Computed values

crystal & functional & remark & result \\
\hline
Al/Sc-terminated Al$_3$Sc(111) with adsorbed Al(C$_2$H$_5$)I$_2$ & rev-vdW-DF2 & some starts fell apart, so it may be short-lived & shortest Al-Al bond length at the adsorbate/surface interface 2.62 Å; nearest-neighbour Al_ads–Sc_surf distance 3.18 Å; nearest-neighbour I_ads–Sc_surf distance 3.02 Å; nearest-neighbour I_ads–Al_surf distance 3.24 Å; d(Al–C) in the adsorbate 1.99 Å; carbon–carbon bond length in the adsorbate 1.53 Å \\
Al(CH$_3$CH(CH$_2$)CH$_3$)3(ads) on RuAl(100) (Al termination) & rev-vdW-DF2 & - & shortest Al-Al bond length at the adsorbate/surface interface 2.64 Å; nearest-neighbour Al_ads–Ru_surf distance 2.69 Å; nearest-neighbour C_ads–Al_surf distance 2.19 Å; maximum Al-C bond length within the adsorbate 2.33 Å; length of the longest C-C bond within the adsorbed species 1.55 Å \\